transition-state theory on HSE06-D3(BJ)//r²SCAN+rVV10 with a CCSD(T) cluster correction gives the etch step (*O)2SiCl2 + HF(g) → (*O)SiCl2F + *OH (HF breaking the Si-O back bond; once the site has reacted with 1 HCl) on (101) surface of α-cristobalite SiO$_2$ with a single-silanol density of 4.9 nm⁻² (periodic slab with a lateral area of 1.63 nm²) (remark: r2SCAN+rVV10 missed its lab check on barriers) a log10 of the elementary-step rate per free surface site in s⁻¹ from the gas at p = 1 Torr and T = 25 °C of -18.9, a log10 of the elementary-step rate per free surface site in s⁻¹ from the gas at p = 1 Torr and T = 250 °C of -9.9, a log10 of the elementary-step rate per free surface site in s⁻¹ from the gas at p = 1 Torr and T = 600 °C of -5.0, a log10 of the rate constant in s⁻¹ for reaction from the adsorbed state at 25 °C of -18.3, a log10 of the rate constant in s⁻¹ for reaction from the adsorbed state at 250 °C of -5.3 and a log10 of the rate constant in s⁻¹ for reaction from the adsorbed state at 600 °C of 1.6. transition-state theory on HSE06-D3(BJ)//r²SCAN+rVV10 gives the reaction Si3H8(g) → Si2H5* + SiH3* (dissociative adsorption) at two bonded surface atoms (bare Si and bare Si) on H/Si(110) surface, H-covered everywhere but the reaction site (1.25 nm² slab cell) (remark: r2SCAN+rVV10 missed its lab check on barriers; a lower path may exist) a common logarithm of the barrier-crossing frequency per free site, in s⁻¹, from the gas at 1 Torr and 400 °C of 2.9, a common logarithm of the barrier-crossing frequency per free site, in s⁻¹, from the gas at 1 Torr and 600 °C of 2.4, a common logarithm of the barrier-crossing frequency per free site, in s⁻¹, from the gas at 1 Torr and 800 °C of 2.0, a common logarithm of the barrier-crossing frequency per free site, in s⁻¹, from the gas at 1 Torr and 1000 °C of 1.9, a log10 of the rate constant in s⁻¹ from the adsorbed state at 400 °C of 9.5 and a log10 of the rate constant in s⁻¹ from the adsorbed state at 600 °C of 10.1. transition-state theory on r²SCAN+rVV10 gives the reaction SiHCl3(g) → SiHCl2* + Cl* (dissociative adsorption; the two halves go to the two atoms of one dimer) at whichever two nearby dimer atoms give the lowest path (bare Ge and bare Ge) on clean Si(001) (2×1) with two atomic layers of Ge on top (2.36 nm² slab cell) (remark: this method missed its lab check on barriers) a common logarithm of the barrier-crossing frequency per free site, in s⁻¹, from the gas at 1 Torr and 400 °C of 0.4, a common logarithm of the barrier-crossing frequency per free site, in s⁻¹, from the gas at 1 Torr and 600 °C of 0.5, a common logarithm of the barrier-crossing frequency per free site, in s⁻¹, from the gas at 1 Torr and 800 °C of 0.7, a common logarithm of the barrier-crossing frequency per free site, in s⁻¹, from the gas at 1 Torr and 1000 °C of 0.8, a log10 of the rate constant in s⁻¹ from the adsorbed state at 400 °C of 8.7 and a log10 of the rate constant in s⁻¹ from the adsorbed state at 600 °C of 9.4.